formula & system & method & remark & initial-state O 1s core-level binding energy shift relative to the O average in the defect-free film [eV] & O 1s binding energy shift in the initial-state approximation, relative to the same atom without the defect [eV] \\
\hline
amorphous In-Ga-Zn-O (In:Ga:Zn = 1:4:1) & O atom (of a hydroxyl; neighbours Ga at 1.91 Å (which has 4 O), Ga at 1.93 Å (5 O); H at 0.983 Å; 0.98 Å from the defect) at interstitial H (charge +1; as a hydroxyl; nearest metals Ga at 2.4 Å, Ga at 2.4 Å, Ga at 2.8 Å, Zn at 2.9 Å and Ga at 3.0 Å) & r2SCAN meta-GGA & not checked against measurements; a learned potential made the glass; without the cell's charged background, about 0.2 eV higher per unit of positive charge; with the core hole its sign may differ & 1.12 & 0.74 \\
amorphous indium-zinc oxide (5:1 In:Zn) & O atom (bonded to 2 In and 2 Zn; 3.10 Å from the defect) at an O vacancy holding two H (charge 0; as two H on metals; the missing O was bonded to 2 In and 1 Zn; nearest metals Zn at 2.0 Å, In at 2.2 Å, In at 2.5 Å, Zn at 2.7 Å and In at 3.5 Å) & r2SCAN meta-GGA & not checked against measurements; a learned potential made the glass; includes a lasting rearrangement of the glass; with the core hole its sign may differ & 0.00 & 0.27 \\
amorphous indium-zinc oxide (2:1 In:Zn) & O atom (bonded to 4 In; to 3 In without the defect; 2.52 Å from the defect) at an O vacancy holding two H (charge 0; as two H on metals; the missing O was bonded to 3 In and 1 Zn; nearest metals In at 2.0 Å, In at 2.1 Å, In at 2.4 Å, Zn at 2.7 Å and In at 3.3 Å) & r2SCAN meta-GGA & not checked against measurements; a learned potential made the glass; with the core hole its sign may differ & 0.02 & 0.01 \\
amorphous In-Ga-Zn-O (In:Ga:Zn = 3:2:1) & O atom (bonded to 3 In and 1 Ga; 2.82 Å from the defect) at an O vacancy (charge +2; the missing O was bonded to 4 In; nearest metals In at 2.4 Å, In at 2.4 Å, In at 2.6 Å, In at 2.7 Å and Ga at 3.3 Å) & r2SCAN meta-GGA & not checked against measurements; a learned potential made the glass; includes a lasting rearrangement of the glass; without the cell's charged background, about 0.2 eV higher per unit of positive charge; with the core hole its sign may differ & 0.43 & 0.15 \\